crystal & space group & case & functional & remark & result \\
\hline
cubic magnesium oxide & Fm-3m, No. 225 & aluminum at the magnesium position complexed with a magnesium vacancy, lowest-energy structure taken separately for each charge & hybrid DFT (HSE06) & not checked against measurements & relaxation volume in charge state +1 with the Fermi level at the valence band maximum -2.0 Å^3; relaxation volume at charge +1, Fermi level at the bottom of the conduction band 8.4 Å^3 \\
bare Ti(0001) & - & ordered monolayer of the phosphonic acid C8H19O3P (R-PO(OH)2 → RPO3H* + ½ H2, R = octyl) & BEEF-vdW on rev-vdW-DF2 geometries & not checked against measurements; r2SCAN+rVV10's magnetism here may be an artefact; a small difference, which magnifies errors; at one density or more, a packing with broken molecules is lower, so the layer may not last; at one density or more, without spin, though the layer may be magnetic; at one density or more, a packing that reacted further is lower, so the layer may not last & differential reaction energy per molecule from 3.37 to 3.85 molecules/nm² (negative = favorable) -3.0 eV \\
amorphous InGaZnO_x (In/Ga/Zn molar ratio 3/1/1) & - & In atom (bonded to 6 O; 3.73 Å from the defect) at an O vacancy holding two H (charge +2; as one H on metal and a hydroxyl; the missing O was bonded to 4 In; nearest metals In at 2.1 Å, In at 2.5 Å, In at 2.6 Å, In at 3.1 Å and In at 3.7 Å) & HSE06 on r²SCAN geometries & such values missed their lab check, which had only other elements; a learned potential made the glass & ¹¹⁵In nuclear quadrupole coupling constant (C_Q) -196 MHz \\
monoclinic HfO2 & P21/c & La on Hf's site next to interstitial H, charge -2, C1 symmetry, local vibrational mode: the highest of 3 & PBEsol at r²SCAN's lattice & - & harmonic wavenumber for a supercell of 96 lattice sites with single-k-point sampling 1289 cm-1 \\
alpha-quartz germanium dioxide & - & aluminum at the germanium position complexed with nitrogen at the oxygen position, charge +1, spin 1/2, about C1 symmetry, nucleus: Ge with 3 O at 1.72 to 1.77 Å and 1 N at 1.92 Å, 1.92 Å from the atom with the most spin & hybrid DFT (HSE06) & - & ⁷³Ge quadrupolar coupling constant 29.7 MHz; η 0.19; atomic spin population (Voronoi partitioning) 0.005 electrons; site-projected net spin of s character (PAW sphere) -0.003 electrons; atomic p spin population ρp (PAW sphere) -0.006 electrons; atomic d spin population ρd (PAW sphere) 0.006 electrons \\
gas-phase ligand exchange SiH3N(CH3)2 + Si(CH3)3(N(CH3)2) → SiH2(N(CH3)2)2 + SiH(CH3)3 & - & - & ωB97X-D3(BJ) & - & ΔrS(298 K, 1 bar) -13.8 J/(mol K); ΔZPE_rxn 2.4 kJ/mol \\
gaseous Ag4(C6H14PSSe)4 (C6H14PSSe has SMILES CC(C)P(=S)([Se-])C(C)C) & - & from the crystalline phase in P21/c with Z_prim = 4, one ordered configuration of the disordered structure & rev-vdW-DF2 & - & dipole moment 0.05 D; mean Ag–S bond distance 2.512 Å; mean Ag–Se bond distance 2.631 Å; mean bridged Ag–Ag separation 2.995 Å \\
CH2NH2* → CHNH2* + H* on Al/Cu-terminated η2-CuAl(001) (axes b < c < a) & - & - & harmonic transition-state theory on optB88-vdW//rev-vdW-DF2 & the same calculation in rev-vdW-DF2 missed its lab check on barriers; a much lower path may exist & log10(kf/s⁻¹) at 200 °C -2.6; log10(kf/s⁻¹) at 300 °C 0.3; log10(kf/s⁻¹) at 400 °C 2.4; log10 kb (s⁻¹ per site, unit coverages) at 300 °C 5.7 \\
bare β-Si3N4(0001) & - & Ta atom (bonded to 4 N and H, and to N of the surface) of intact adsorbed Ta(NtBu)(NEt2)3, coverage 0.67 per nm² & r²SCAN+rVV10 & the surface is metastable, as it has a lower form & smallest bonded Ta–N distance 1.75 Å; maximum bond distance r_max(Ta–N) 2.24 Å; Ta–H bond length 2.22 Å; adsorbate–surface Ta–N bond length 2.46 Å; z coordinate relative to the highest non-hydrogen atom of the slab without adsorbate 2.4 Å \\
CH3CH2I(ad) → C2H5(ad) + I(ad) on EtCp/Rh(111) (EtCp precoverage 1.9 × 10¹⁴ cm⁻²) & - & lateral cell area: 1.57 nm² & RPBE//rev-vdW-DF2 & - & forward activation barrier from the adsorbed reactant 0.38 eV; reverse Ea relative to isolated adsorbed products 1.60 eV \\
W_int inside the layer in free-standing WSi2N4 monolayer & - & - & rev-vdW-DF2 & such values missed their lab check & E(2+/+) - E_VBM -0.58 eV; E_CBM - E(2+/+) 2.66 eV; absolute (+2/+1) transition level (vacuum level = 0) -5.92 eV; E(−/2−) - E_VBM 2.52 eV; E_CBM - E(−/2−) -0.44 eV; absolute (-1/-2) transition level (vacuum level = 0) -2.83 eV \\
β-gallium oxide & C2/m, No. 12 & silver at the gallium position, charge -1, spin 1/2, on the Ga site with 6 O at a mean 2.00 Å, about C1 symmetry, nucleus: Ga with 4 O at 1.81 to 1.87 Å, 3.29 Å from the atom with the most spin & PBEsol on HSE06 geometries & the isotropic part lacks core polarization & ⁶⁹Ga isotropic hyperfine coupling -8.72 MHz; anisotropic part (A∥ − a_iso)/2 of the ⁶⁹Ga hyperfine interaction 1.54 MHz \\
cubic ordered ZnSe0.25S0.75 & P-43m, No. 215 & sodium at the zinc position, alloy with ordered site occupancies & DFT (r2SCAN) & - & no. of unpaired e⁻ (charge 0) 1; no. of unpaired e⁻ (charge -1) 0.0 \\
GaN(0001), with OH on three in four of the top Ga atoms and H2O on the rest, after adsorbing 3.8 HCl per nm² & - & 1.05 nm² cell & r²SCAN+rVV10 & a rebuilt layer, which a real surface needn't reach; from a provisional projection; the polar slab has an unscreened field; the starting surface has a lower form & mean ICOHP of the intact Ga–N back bonds after modification, for surface Ga bonded to 1 added Cl -5.43 eV \\
uncharged 180° domain wall in an SnS-type monolayer of Sn2SeTe (Sn and Se above, Sn and Te below) & - & initialized with the wall between two rows, supercell of 6 cells with two walls & DFT (LDA) & not checked against measurements; the walls overlap; the wall may be at a saddle, and functionals differ widely & domain wall energy (negative if stripe domains are favored) 6.69 meV/Å; polar displacement ratio u_max/u0 (peak between walls over uniform layer) 0.38 \\
amorphous In-Ga-Zn oxide (In:Ga:Zn = 1:3:2) & - & Zn atom (with a share of the trapped electrons; neighbours O at 1.94, 1.99 and 2.08 Å; nearest metal Zn at 2.43 Å; 4.3 Å from the defect) at an O vacancy holding one H (charge -1; as H on metal; the missing O was bonded to 2 Ga and 2 Zn; nearest metals Ga at 1.8 Å, Zn at 2.2 Å, Ga at 2.4 Å, Zn at 3.3 Å and Ga at 3.6 Å) & r²SCAN ΔSCF & not checked against measurements; a learned potential made the glass; metals trap two of the electrons, and in HSE06 such forms are almost never as stable as charge +1; without the cell's charged background, about 0.2 eV higher per unit of positive charge & Zn 2p core-level shift (CLS) from the mean Zn binding energy in the pristine film -0.26 eV \\
zinc-blende InP & F-43m & O on P's site next to Sn on In's site, charge 0, C3v symmetry & RPBE at r²SCAN's lattice & - & mean O–In distance over 3 neighbors of the defect O atom in a 64-site cell with one k-point 2.205 Å \\
Hf & P63/mmc & La on Hf's site & PBEsol on r²SCAN geometries & not checked against measurements & solution energy of La relative to bulk La 1.00 eV \\
gas-phase ligand-exchange reaction WH2Cl3 + SiH4 → WH3Cl2 + SiH3Cl & - & - & ωB97M-V//ωB97X-D3(BJ) & not checked against measurements; a structure keeps a stray imaginary mode; strong spin-orbit coupling is left out & enthalpy of reaction at 298 K 14.9 kJ/mol; ΔG_rxn (100 °C, 1 bar) 12.7 kJ/mol; ΔG_rxn (200 °C, 1 bar) 11.5 kJ/mol; ΔG_rxn (300 °C, 1 bar) 10.2 kJ/mol; ΔG_rxn (400 °C, 1 bar) 8.8 kJ/mol \\
trigonal ditungsten carbide & P-31m, No. 162 & potassium diffusion by exchange with a vacancy, replacing tungsten, with a tungsten-site vacancy as its partner & DFT (r2SCAN) & not checked against measurements & vacancy–solute binding energy, positive for attraction 2.09 eV \\
adsorbed Fe cluster of size n = 3 on an isolated MoS2 monolayer with a 1/16 fraction of S vacancies in its top S plane & - & energetically preferred flat adsorption geometry & r²SCAN+rVV10 & - & shortest Fe-Fe distance in the cluster 2.28 Å; minimum distance to surface S atoms 2.25 Å; overall charge state of the cluster from Bader charge analysis 1.14 e; cluster-projected net spin moment, Hirshfeld scheme 8.2 Bohr magnetons; cluster adhesion energy referenced to the unrelaxed gas-phase cluster in its supported shape (positive means bound) 5.77 eV \\
a single W adatom on one layer of pseudomorphic Ru on Ir(111) & - & - & RPBE & not checked against measurements; the added element's arrangement is assumed & minimum activation energy for surface diffusion by hopping 0.602 eV \\
ceria (CeO2) & - & copper at the cerium position & G0W0 from r²SCAN + r²SCAN relaxation energies & less sure for a partly filled d or f shell; r2SCAN misplaces the host's 4f levels; a lower state may be missing; the host's gap may be too narrow; not converged with the cell's size; not checked against measurements & E(−/2−) - E_VBM 1.87 eV \\
palladium at the (20-21)[1-210] symmetric tilt grain boundary in hcp ruthenium & - & solute on the Ru site 1.3 Å away from the interface plane, boundary area of 0.72 nm² per solute atom & DFT (r2SCAN) & this method missed its lab check & segregation energy relative to a substitutional site in bulk Ru (negative = favorable segregation) -0.32 eV \\